Calculated properties

At the r²SCAN ΔSCF level, Os on Hf's site in monoclinic HfO2 in P21/c (charge -2, atom: O with 3 Hf at 2.12 to 2.23 Å and 1 Os at 2.33 Å, 2.3 Å from the defect) (remark: such values missed their lab check) shows an O 1s binding energy shift with respect to the corresponding site in the pristine bulk of -0.87 eV, an O 1s BE shift referenced to the mean over O sites in the pristine host of -0.62 eV, an initial-state component of the oxygen 1s XPS chemical shift, referenced to the same crystallographic site in the defect-free host of -0.62 eV and a final-state contribution to the O 1s core-level shift relative to the same site in the perfect crystal of -0.25 eV. According to HSE06-D3(BJ)//r²SCAN+rVV10, the reaction Sc* + 3 F* + Hdmae(g) → Sc vacancy + ScF2(dmae)(g) + HF(g) (dmae = 2-dimethylaminoethoxide) at a top Sc atom (originally bonded to 5 F) on ScF<sub>3</sub>(100) at its fivefold site (1.62 nm² surface cell) (remark: r2SCAN+rVV10 missed its lab check on which materials etch; includes a rearrangement of the surface; the vacancy's form may be peculiar to r2SCAN+rVV10) has an overall reaction energy per atom removed of 5.36 eV. At the HSE06 at r²SCAN's lattice level, a defect pair of N at the O position and Al at the La position (N<sub>O</sub>–Al<sub>La</sub>) in hexagonal La<sub>2</sub>O<sub>3</sub> in P-3m1, trigonal (charge +4, at a 4-fold site of O, C1 symmetry, local vibrational mode: the 3rd highest of 6, mainly a stretch of O-Al) (remark: its lab check passed, but had no case like this) shows a ν<sub>harm</sub> of 762 cm^-1. According to RPBE on r²SCAN geometries, vacancy-mediated migration of Ge in TaN in P-6m2, hexagonal (substituting for N, as a complex with a vacant N site) (remark: not checked against measurements; may not be converged with the cell's size) has a binding energy of the solute–vacancy pair (positive values mean binding) of 0.49 eV. At the PBEsol level, the step along [1-12] on the (110) surface of Ir in Fm-3m (unreconstructed, one layer high, from the vicinal (5 3 -1) surface with terraces 4.4 Å wide, for the Ir atom with 11 neighbours within 3.25 Å) shows an outward displacement from the bulk position normal to the vicinal surface of 0.02 angstrom, an average bond length change relative to bulk of -0.5 % and a centroid of the occupied d-projected DOS with respect to E<sub>F</sub> of -3.67 eV. At the RPBE//r²SCAN+rVV10 level, the reaction Zr* + 4 F* + 4 SiH4(g) → Zr vacancy + ZrH4(g) + 4 SiH3F(g) at a top Zr atom (originally bonded to 6 F; already out on the surface, 6.4 Å from its lattice site) on fluorinated (-111) surface of monoclinic ZrO<sub>2</sub> with 18.0 F atoms per nm² (surface: rebuilt, cell area: 1.33 nm²) (remark: r2SCAN+rVV10 missed its lab check on which materials etch; the surface has many rebuilt forms, and lower ones may exist; the surface is metastable, as it has a lower form) shows an overall reaction energy per atom removed of 6.13 eV. According to TASK on r²SCAN geometries, wurtzite CdS (P6₃mc) with an Al-for-Cd substitution of 6.25%, 1.2×10²¹ per cm³ (ordered neutral dopants, r2SCAN+rVV10 lattice parameters of the pristine host, spin-orbit coupling neglected) (remark: the same calculation in HSE06 missed its lab check) has a computed doped-minus-undoped band gap difference using the host-like band edges of -0.132 eV. At the PBEsol on rescaled r²SCAN geometries level, a free-standing 1.04 nm diameter [110] nanowire of TaC in Fm-3m (24 atoms per repeat, as Ta12C12) (remark: not checked against measurements) shows an excess energy with respect to bulk at 0 K of 0.950 eV/atom and an energy relative to bulk, normalised to the nominal surface area (T = 0 K) of 3.59 J m⁻². According to HSE06, Y at the Zr position (Y<sub>Zr</sub>) in zircon-type ZrSiO<sub>4</sub> (charge 0, spin 1/2, about C1 symmetry, nucleus: O with 1 Si at 1.66 Å and 2 Zr at 2.13 to 2.83 Å, with the most spin) (remark: the defect's images may have set the spin's place) has a PAW-sphere p spin population of the atom of 0.476 electrons. At the PBEsol level, Cu-for-Si substitution at the Ru(0001)/Si-terminated CoSi<sub>2</sub>(111) CSL interface (Γ = 1/0.86 atoms/nm², 7:13 interface supercell, twisted by 5.2°, Ru lattice strained 2% and 2%) (remark: the same calculation in r2SCAN missed its lab check; an idealized interface, with no sites tried inside the Ru; the conductor would break within itself first) shows a free-surface minus interface segregation energy per solute atom (Rice-Wang, negative = embrittling), with the solute on the Ru fracture surface of 1.58 eV. At the HSE06 level, Ga on Mg's site next to Ga on Mg's site in MgO in Fm-3m (in its lowest form at each charge) (remark: the pair may not be bound; not checked against measurements) shows a lowest principal value of the defect elastic dipole, q = +2, Fermi energy at the valence-band maximum (expansion positive) of 0.0 eV, an intermediate principal double-force moment of the defect (elastic dipole, positive = expansive), charge +2, Fermi level at the top of the valence band of 0.2 eV and a largest eigenvalue of the defect force-dipole tensor at charge +2, with the Fermi level at the valence band edge (positive when the defect expands the lattice) of 0.8 eV. According to r2SCAN, a Ga atom (bonded to 4 O; 2.78 Å from the defect) at interstitial H (charge +1; as a hydroxyl; nearest metals In at 2.5 Å, In at 2.6 Å, In at 2.7 Å, Ga at 2.8 Å and Ga at 2.8 Å) in In-Ga-O in the amorphous phase (In:Ga at. ratio 1:1) (remark: such values missed their lab check; a learned potential made the glass; includes a lasting rearrangement of the glass) has a quadrupole interaction constant C_Q of the ⁷¹Ga nucleus of 17.7 MHz and an EFG asymmetry parameter η of 0.78. According to r²SCAN on HSE06 geometries, a defect pair of a C interstitial and Al at a substitutional site (C<sub>i</sub>–Al<sub>C</sub>) in cubic diamond (C) (charge -2, spin 1/2, about Cs symmetry, nucleus: C with 3 C at 1.40 to 1.43 Å and 1 Al at 1.80 Å, 1.4 Å from the atom with the most spin) has a site spin magnetisation (Voronoi-cell integration) of -0.006 electrons. At the r²SCAN on HSE06 geometries level, C on O's site next to F on O's site in alpha-Al2O3 in R-3c (charge 0, spin 1/2, about C1 symmetry, nucleus: F with 2 Al at 1.84 to 1.90 Å, part of the defect, 2.71 Å from the atom with the most spin) shows a site spin magnetisation (Voronoi-cell integration) of 0.001 electrons. According to ωB97X-D3(BJ), the reactant adduct in the vapor-phase protolysis step Sn(CH<sub>3</sub>)F<sub>3</sub> + HF → SnF<sub>4</sub> + CH<sub>4</sub> (S = 0) has a separation of the hydrogen and carbon atoms between which the reaction forms a bond of 3.47 angstrom and a H-C Mayer bond order (bond formed by the reaction) of 0.00. At the binary-encounter-Bethe (BEB) theory on Hartree-Fock orbitals with an ωB97M-V threshold level, gaseous OsOCl (name: chlorooxoosmium) (remark: not checked against measurements) shows a k<sub>iz</sub> (Maxwellian, T<sub>e</sub> = 2 eV) of 2.2e-16 m³/s and a k<sub>iz</sub> (Maxwellian, T<sub>e</sub> = 3 eV) of 1.8e-15 m³/s. At the HSE06 level, a defect pair of interstitial H and C at the Si position (H<sub>i</sub>–C<sub>Si</sub>) in alpha-quartz SiO<sub>2</sub> in P3<sub>2</sub>21, trigonal (μ<sub>tot</sub>(q = +1) = 0 μB, μ<sub>tot</sub>(q = 0) = 1 μB, q = 0 in a metastable atomic configuration) (remark: one charge is never the lowest (negative U)) shows a mass-weighted lattice relaxation ΔQ between the +1 and 0 charge states of 3.06 amu^½ Å and a largest atomic displacement between the +1 and 0 charge states of 0.73 angstrom. According to LAK on r²SCAN geometries, a Zn atom (bonded to 4 O; 3.46 Å from the defect) at interstitial H (charge -1; as H on metal; nearest metals Zn at 1.6 Å, Zn at 1.8 Å, Zn at 3.0 Å, Zn at 3.0 Å and Zn at 3.2 Å) in Ga-Zn-O in the amorphous phase (Ga:Zn at. ratio 1:5) (remark: such values missed their lab check; a learned potential made the glass; usually not the lowest form at this charge) has a ⁶⁷Zn quadrupole coupling C_Q (eQV_zz/h) of 22.7 MHz. According to LAK ΔSCF on r²SCAN geometries, an O atom (neighbours Ga at 1.89 Å (which has 5 O), Zn at 2.07 Å (4 O), In at 2.13 Å (5 O); 2.5 Å from the defect) at interstitial H (charge -1; as H on metal; nearest metals In at 1.8 Å, Ga at 1.9 Å, Zn at 2.5 Å, Zn at 3.2 Å and In at 3.3 Å) in amorphous phase of In-Ga-Zn-O with 2:1:3 cation stoichiometry (remark: not checked against measurements; a learned potential made the glass; usually not the lowest form at this charge; includes a lasting rearrangement of the glass; without the cell's charged background, about 0.2 eV higher per unit of positive charge) has a XPS chemical shift ΔE<sub>b</sub> of the O 1s level relative to its mean in the defect-free film of -0.80 eV. At the PBEsol on HSE06 geometries level, vanadium at the Ti position in anatase TiO<sub>2</sub> in I4<sub>1</sub>/amd, tetragonal (charge -1, spin 1, about C2v symmetry, nucleus: Ti with 6 O at 1.88 to 1.99 Å, 3.75 Å from the atom with the most spin, mean of 2 alike) (remark: hardly checked against measurements for such a metal) shows an A<sub>iso</sub>(⁴⁷Ti) of 1.25 MHz and an axial component of the ⁴⁷Ti hyperfine tensor, (A∥ − a<sub>iso</sub>)/2 of 0.36 MHz. According to LAK on r²SCAN geometries, an O atom (neighbours Zn at 1.92 Å (which has 4 O), In at 2.08 Å (5 O), In at 2.26 Å (6 O); 2.75 Å from the defect) at an O vacancy with one H 2.6 Å away (charge 0; as H on metal; the missing O was bonded to 3 In; the metals nearest to the vacant site are In at 2.0 Å, In at 2.1 Å, In at 2.3 Å, Zn at 3.3 Å and Zn at 3.3 Å) in In-Zn-O in the amorphous phase (In:Zn at. ratio 5:1) (remark: not checked against measurements; a learned potential made the glass; it may ionize in a larger cell; this form is never the stable one in HSE06) has a contact hyperfine parameter for O-17 of -50.4 MHz, a smallest-magnitude ¹⁷O A-tensor principal component of -39.5 MHz, a ¹⁷O hyperfine principal value (intermediate in magnitude) of -39.8 MHz and a principal ¹⁷O hyperfine coupling constant of largest magnitude of -71.9 MHz. At the r2SCAN level, Si on C's site near the interface of SiO2 on the polar faces of 4H-SiC (model 3) (5.8 Å into the 4H-SiC from interface 2, the C face, (000-1), of 4H-SiC against SiO2, at a site bonded to 4 Si) (remark: one site in one model; the same calculation in HSE06 missed its lab check) shows an E(+1/0) − E<sub>V</sub> in terms of the 4H-SiC valence band edge of 0.11 eV. According to PBEsol, In/F co-substituted rutile TiO<sub>2</sub> (1 Ti-site In and 1 O-site F per 16 f.u.) (lowest-energy configuration found, relaxed at zero stress, space group Cm, ideal rutile axes a ≤ b, single domain, clamped, 0 K) (remark: the same calculation in r2SCAN+rVV10 missed its lab check; a very soft mode makes the permittivity uncertain along one axis; functionals disagree on how polar it is; the cell is polar, so this may be a frozen ferroelectric's response; undoped rutile TiO2 comes out much too soft) has a mean static relative permittivity of 570, an a-axis static dielectric constant of 302, an ε<sub>b</sub>(0) of 302 and a static permittivity ε<sub>c</sub> of 1100. According to HSE06 on r²SCAN+rVV10 geometries, Be-doped rock-salt ZnO (1 Be replacing Zn in 16 formula units) (R3m, cell relaxed at zero pressure) (remark: not checked against measurements) has a computed bandgap of 2.90 eV. At the r²SCAN with half a core hole level, an O atom (of a hydroxyl; neighbours Zn at 2.12 Å (which has 5 O), In at 2.18 Å (5 O), In at 2.34 Å (6 O); H at 0.987 Å; 0.99 Å from the defect) at interstitial H (charge +1; as a hydroxyl; nearest metals In at 2.5 Å, Zn at 2.5 Å, In at 2.6 Å, In at 2.8 Å and In at 3.0 Å) in amorphous In-Ga-Zn oxide (In:Ga:Zn = 4:1:1) (1 eV broadening, energy scale calibrated to ZnO's measured peak) (remark: not checked against measurements; a learned potential made the glass) shows an O K-edge XANES peak height (absolute cross section, peak 1 of 2) of 0.89 Mb and an O K-edge XAS intensity at the top of peak 2 of 2 (as a cross section) of 1.43 Mb. According to PBEsol on HSE06 geometries, Ca on Al's site next to S on N's site in wurtzite AlN in P63mc (charge +1, spin 1/2, about Cs symmetry, nucleus: Al with 4 N at 1.87 to 1.90 Å, 4.51 Å from the atom with the most spin, mean of 2 alike) has a quadrupole coupling constant C<sub>Q</sub>(²⁷Al) of -2.77 MHz and a site spin magnetisation (Voronoi-cell integration) of 0.005 electrons. At the PBEsol level, the band of the O-H stretch of OH bonded to Ga and Ti (one mode per cell) at the reacting site after the step O-H* + TiCl4 → O-TiCl3* + HCl on amorphous InGaZnO4 with 6.9 OH per nm² (1.2 nm² cell) (remark: such values missed their lab check in r2SCAN+rVV10; one small patch, and a learned potential made the glass; the product may have lower forms) shows a ν̃_harm of 3591 cm^-1. According to PW6B95-D3(BJ)//ωB97X-D3(BJ), the reactant complex of the gas-phase protolysis Rh(hfac)(CO)2 + (CH3)3CNH2 → Rh((CH3)3CNH)(CO)2 + Hhfac (singlet; Hhfac: hexafluoroacetylacetone (enol), hfac: hexafluoroacetylacetonate) (remark: not checked against measurements) has a relative enthalpy at 298 K (vs. separated reactants) of -44.2 kJ/mol. According to PBE0-D3(BJ)/SMD//B3LYP-D4 with 12 explicit outer waters, the aqueous equilibrium [Co(C2HO4)(H2O)5]²⁺ ⇌ [Co(C2O4)(H2O)4]⁺ + H2O + H⁺ (ligand, in any protonation state: oxalate) (remark: the same calculation in ωB97M-V/SMD missed its lab check; the method's mean absolute error on like measurements is 2.2 log units; a structure keeps a stray imaginary mode) has a −log K<sub>a</sub> at 25 °C of -6.4. According to HSE06, interstitial Au (Au<sub>i</sub>) in zinc-blende GaAs in F-43m, cubic (μ<sub>tot</sub>(q = 0) = 1 μB, μ<sub>tot</sub>(q = -1) = 0 μB, q = -1 in a metastable atomic configuration) (remark: one charge is never the lowest (negative U)) has a mass-weighted lattice relaxation ΔQ between the 0 and -1 charge states of 7.08 amu^½ Å and a largest atomic displacement between the 0 and -1 charge states of 0.46 angstrom. According to LDA, a (001) superlattice composed of the perovskites CaTiO<sub>3</sub> and CaZrO<sub>3</sub> (repeat unit of 1 then 1 cation layers, unstressed, symmetry P21, pseudocubic cell with b ≥ a) (remark: not checked against measurements) has an a of 3.857 angstrom, a cell parameter along the b axis of 3.869 angstrom, a c-axis lattice constant of 3.868 angstrom, a volume per f.u. of 57.69 Å^3, a mean metal–anion–metal bridging angle between octahedra of 148.0 ° and a maximum lattice angle deviation from 90° of 1.9 °. At the HISS level, V_Ga near the interface of SiO<sub>2</sub> with the (1-100) face of GaN (0.6 Å into GaN from interface 2, local environment 3 N + 1 O) (remark: one site in one model; a metastable level in HSE06; includes a wider rearrangement of the stack; not converged with the cell's size; the same calculation in HSE06 missed its lab check) shows a 0/-1 trap level above the GaN valence band edge of 3.88 eV.